Computed values

formula  symmetry  case  method  remark  result
NbS2  C2/m  -  rev-vdW-DF2  -  DOS within ~0.4 eV of E_F 0.523 states/eV per atom
Y10ZnIn  I4/mmm  -  TM  -  DOS within ~0.4 eV of E_F 1.431 states/eV per atom
B1 titanium carbide  -  -  MS-B86bl  -  DOS within ~0.4 eV of E_F 0.147 states/eV per atom
AuMgSrSi2  F222  -  optPBE-vdW  -  DOS within ~0.4 eV of E_F 0.243 states/eV per atom
Nb4Si3GeS4  I-42m  -  rVV10  -  DOS within ~0.4 eV of E_F 0.482 states/eV per atom; VRH shear modulus G 67.68 GPa; polycrystalline Young's modulus (Hill) 172.4 GPa; C11 269.1 GPa; C12 62.93 GPa; C13 94.18 GPa
Hf3P4  I-43d  -  DFT-PBEsol  -  DOS within ~0.4 eV of E_F 0.200 states/eV per atom; VRH shear modulus G 87.31 GPa; polycrystalline Young's modulus (Hill) 218.8 GPa; C11 270.8 GPa; C12 86.14 GPa; C44 84.12 GPa
Al2CuIr  Cmme  -  DFT (LDA)  -  DOS within ~0.4 eV of E_F 0.086 states/eV per atom
SnNi3N  Pm-3m  -  DFT (LDA)  -  DOS within ~0.4 eV of E_F 0.650 states/eV per atom
HfHgLaAs3  P2_1/m  -  HSE03  -  DOS within ~0.4 eV of E_F 0.204 states/eV per atom
SnCuZnSiAs4  I-4  -  TPSS  -  DOS within ~0.4 eV of E_F 0.343 states/eV per atom
Pb2Ru  I4/mcm  -  DFT (LDA)  -  DOS within ~0.4 eV of E_F 0.906 states/eV per atom; maximum zone-centre vibrational frequency of the computational cell 181.4 cm^-1
HgAg2Li3At6  P31m  on the lattice of Li3Ag2AuAt6  DFT-PBEsol  -  DOS within ~0.4 eV of E_F 0.224 states/eV per atom
TaMnPt2  Fmmm  -  DFT-PBEsol  -  DOS within ~0.4 eV of E_F 0.617 states/eV per atom; spin polarisation near the Fermi level -17.64 %; maximum local spin moment 2.820 μ_B
Ge3Pb11  R3m  -  DFT-r2SCAN  -  DOS within ~0.4 eV of E_F 0.268 states/eV per atom
Y4PSbBi2  P2/m  -  optB88-vdW  -  DOS within ~0.4 eV of E_F 0.193 states/eV per atom
V2CAsP  P2/m  -  BEEF-vdW  -  DOS within ~0.4 eV of E_F 0.488 states/eV per atom
AgGe2P3  Cm  -  DFT-PBEsol  -  DOS within ~0.4 eV of E_F 0.150 states/eV per atom; maximum zone-centre vibrational frequency of the computational cell 393.4 cm^-1
CoS  P4/nmm  -  HSE06+D3(BJ)  doubtful: it relaxed to a cell whose proportions differ from the given one's by over 8%  DOS within ~0.4 eV of E_F 0.328 states/eV per atom; spin polarisation near the Fermi level 45.05 %; maximum local spin moment 0.759 μ_B
ZrPtGa2  Cmcm  -  HISS  -  DOS within ~0.4 eV of E_F 0.290 states/eV per atom
diniobium carbide  P-3m1  -  BLYP  -  DOS within ~0.4 eV of E_F 0.543 states/eV per atom
PdTeSe  P3m1  -  DFT-HSE06  -  DOS within ~0.4 eV of E_F 0.335 states/eV per atom
Ta5TiC6  P-3m1  -  r2SCAN-L  -  DOS within ~0.4 eV of E_F 0.312 states/eV per atom
NbMoV2C2  P4mm  -  vdW-DF3-opt1  -  DOS within ~0.4 eV of E_F 0.609 states/eV per atom
HfZr3Zn2In2  I4mm  -  HISS  -  DOS within ~0.4 eV of E_F 0.613 states/eV per atom; mixing enthalpy with respect to P4/mmm Zr2ZnIn and P4/mmm Hf2ZnIn -4.441 meV/atom